DFT results

1. GeTe2 (germanium ditelluride) [I-42d], (110) surface plane, film thickness 20.5 Å: HSEsol+SOC ionization energy 5.03 eV